Calculated properties

Ag5AsS4 (space group Cmc21) was studied in PBE, where its magnetization M equals 0.0 Bohr magnetons per atom.